HSE06 hybrid DFT gives BaBiO3 (Pm-3m) (at 4.5 GPa) a calculated energy band gap of 0.00 eV. M06-HF predicts that NaHSe (C2/m) has a calculated energy band gap of 8.04 eV.